[HSE06 hybrid DFT] zinc-blende InP in F-43m, vacancy of In, charge -1, spin 1, about C2v symmetry, nucleus: In with 4 P at 2.55 to 2.57 Å, 2.56 Å from the atom with the most spin, mean of 6 alike (remark: a lower, rearranged state exists; the ground state is unsure; the isotropic part lacks core polarization): indium-115 isotropic HFC constant = -49.8 MHz, axial component of the ¹¹⁵In hyperfine tensor, (A∥ − a_iso)/2 = 1.39 MHz
[r2SCAN meta-GGA] quartz (silica) in P3221, trigonal, silicon-site boron neighboring silicon-site zirconium, charge -1: Q_O (Bader, single atom at r = 3.2 Å from the defect centre) = -1.47 e, Q_Si (Bader, single atom at r = 3.2 Å from the defect centre) = 3.22 e, Q_Si (Bader, single atom at r = 3.5 Å from the defect centre) = 3.22 e, Q_Si (Bader, single atom at r = 3.7 Å from the defect centre) = 3.22 e, Q_Si (Bader, single atom at r = 3.8 Å from the defect centre) = 3.22 e, Q_Si (Bader, single atom at r = 4.1 Å from the defect centre) = 3.22 e